La2Co3Cu3 (Pmmm), under biaxial strain of -1.2% in the (001) plane | PET-OMat-S (machine-learned potential) | strain-induced change in total energy: 1.948 meV/atom | avg. in-plane stress (+ = tension): -1.662 GPa
TaNbSb2O10 (Pm), -1.2% biaxial strain in the (001) plane | PET-MAD-S 1.6 (machine-learned potential) | strain-induced change in total energy: 4.249 meV/atom | avg. in-plane stress (+ = tension): -3.935 GPa
HfSn3S3Se5 (Pm), -1.5% biaxial strain in the (001) plane | PBE+D3(BJ) | strain-induced change in total energy: 4.619 meV/atom | avg. in-plane stress (+ = tension): -2.022 GPa
nickel monoaluminide (C2/m), under biaxial strain of +2% in the (010) plane | GGA-PBEsol | strain-induced change in total energy: 7.573 meV/atom | avg. in-plane stress (+ = tension): 4.969 GPa
MgZn2O3 (P-3m1), biaxially strained by +4.5% in the (0001) plane, cell otherwise fixed | GGA-PBE | strain-induced change in total energy: 43.94 meV/atom | avg. in-plane stress (+ = tension): 14.07 GPa
MgZnGe2O6 (R3), under biaxial strain of +1.5% in the (0001) plane | SevenNet-0 (machine-learned potential) | strain-induced change in total energy: 5.598 meV/atom | avg. in-plane stress (+ = tension): 5.758 GPa
Ruddlesden–Popper Li2SrNb2O7 (Cmcm), under biaxial strain of -0.75% in the (001) plane | GGA-PBE | strain-induced change in total energy: 0.980 meV/atom | avg. in-plane stress (+ = tension): -1.620 GPa
Li2InSb (P4/mmm), biaxially strained by +2.4% in the (001) plane, cell otherwise fixed | GGA-PBEsol (remark: doubtful: the k-mesh, or the interpolation on it, may be too coarse) | strain-induced change in total energy: 5.927 meV/atom | avg. in-plane stress (+ = tension): 2.131 GPa
Mg2GeSiN4 (Pc), +1.5% strain applied along the [001] axis | SevenNet-l3i5 (machine-learned potential) | strain-induced change in total energy: 1.720 meV/atom | σ_uniaxial (tensile > 0): 3.220 GPa
W3MoO12 (P4), under biaxial strain of -1% in the (001) plane | GGA-PBE | strain-induced change in total energy: 1.111 meV/atom | avg. in-plane stress (+ = tension): -1.260 GPa
CuPt-ordered GaAlAs2 (R3m), -1.5% strain applied along the [0001] axis | GFN1-xTB (tight binding) | strain-induced change in total energy: 1.502 meV/atom | σ_uniaxial (tensile > 0): -1.416 GPa
In2GaAlP4 (P-4m2), under biaxial strain of -0.5% in the (001) plane | GFN1-xTB (tight binding) | strain-induced change in total energy: 0.348 meV/atom | avg. in-plane stress (+ = tension): -0.471 GPa
LiDyPd4 (F-43m), biaxially strained by -2.25% in the (001) plane, cell otherwise fixed | PET-OMat-S (machine-learned potential) | strain-induced change in total energy: 13.78 meV/atom | avg. in-plane stress (+ = tension): -5.853 GPa
zirconium titanate (P2_12_12), biaxially strained by -1.5% in the (010) plane, cell otherwise fixed | PET-OMat-S (machine-learned potential) | strain-induced change in total energy: 7.188 meV/atom | avg. in-plane stress (+ = tension): -6.871 GPa
niobium monoxide (Pm-3m), biaxially strained by +2% in the (001) plane, cell otherwise fixed | MACE-MPA-0 (machine-learned potential) | strain-induced change in total energy: 17.52 meV/atom | avg. in-plane stress (+ = tension): 10.41 GPa
MgZnO2 (I-42d), biaxially strained by +1% in the (100) plane, cell otherwise fixed | rigid-ion Morse (force field) | strain-induced change in total energy: 2.019 meV/atom | avg. in-plane stress (+ = tension): 2.659 GPa
Hf2Ti2CN3 (R-3m), +4.5% uniaxial deformation along [0001], cell otherwise fixed | SevenNet-l3i5 (machine-learned potential) | strain-induced change in total energy: 27.79 meV/atom | σ_uniaxial (tensile > 0): 17.68 GPa
one-dimensional long-period superstructure PdCu3 (P4/mmm), +5.4% [001]/[100] shear strain | MEAM (force field) | strain-induced change in total energy: 8.927 meV/atom | shearing stress: 4.448 GPa
lead tellurite (P2_1/m), -2% strain applied along the [010] axis | r²SCAN | strain-induced change in total energy: 1.744 meV/atom | σ_uniaxial (tensile > 0): -1.498 GPa
CoNiGeSi (P21), -1.5% biaxial strain in the (010) plane, other dimensions held | SevenNet-0 (machine-learned potential) | strain-induced change in total energy: 6.801 meV/atom | avg. in-plane stress (+ = tension): -6.434 GPa
TaNb3As2P2 (Pmm2), -3.6% biaxial strain in the (001) plane, other dimensions held | PET-MAD-S 1.6 (machine-learned potential) | strain-induced change in total energy: 60.76 meV/atom | avg. in-plane stress (+ = tension): -17.57 GPa
Hg6S2Se3Te (P3m1), under biaxial strain of +2% in the (0001) plane | Stillinger-Weber (force field) | strain-induced change in total energy: 5.686 meV/atom | avg. in-plane stress (+ = tension): 1.629 GPa
titanium orthosilicate (P-6m2), +3% uniaxial deformation along [1-100], cell otherwise fixed | rigid-ion Morse (force field) | strain-induced change in total energy: 8.638 meV/atom | σ_uniaxial (tensile > 0): 4.592 GPa
Zn4S3Se (Pm), +1.5% uniaxial deformation along [001], cell otherwise fixed | Stillinger-Weber (force field) | strain-induced change in total energy: 1.813 meV/atom | σ_uniaxial (tensile > 0): 1.890 GPa
zinc-blende GaAs (F-43m), +1% uniaxial strain along [111] | GGA-PBEsol | strain-induced change in total energy: 0.824 meV/atom | σ_uniaxial (tensile > 0): 1.280 GPa
rock-salt potassium chloride, under biaxial strain of -3.6% in the (001) plane | GGA-PBEsol | strain-induced change in total energy: 13.18 meV/atom | avg. in-plane stress (+ = tension): -2.192 GPa
Cd2ZnS2Se (P3m1), +2.25% shear strain between [0001] and [1-100] | Stillinger-Weber (force field) | strain-induced change in total energy: 1.334 meV/atom | shearing stress: 0.791 GPa
CoAl3 (Pm-3m), +1.5% strain applied along the [111] axis | MEAM (force field) | strain-induced change in total energy: 1.647 meV/atom | σ_uniaxial (tensile > 0): 2.547 GPa
GaAl2Sb3 (P3m1), +2.4% uniaxial deformation along [0001], cell otherwise fixed | PET-OMAD-S (machine-learned potential) | strain-induced change in total energy: 4.914 meV/atom | σ_uniaxial (tensile > 0): 2.271 GPa
niobium phosphide (I4_1md), under biaxial strain of -3% in the (110) plane | GGA-PBE | strain-induced change in total energy: 42.62 meV/atom | avg. in-plane stress (+ = tension): -14.89 GPa
ZrSi5N8 (Pm), under biaxial strain of -0.8% in the (100) plane | CHGNet 0.3.0 (machine-learned potential) | strain-induced change in total energy: 1.110 meV/atom | avg. in-plane stress (+ = tension): -1.873 GPa
In5P4As (Imm2), +1.5% strain applied along the [010] axis | GGA-PBE | strain-induced change in total energy: 1.487 meV/atom | σ_uniaxial (tensile > 0): 1.170 GPa